Calculated properties

Sc4SnSe3 [I4/mmm] by r2SCAN → reflectance at 450 nm 38 %, reflectance at 550 nm 38 %, reflectance at 633 nm 37 %, reflectance at 650 nm 37 %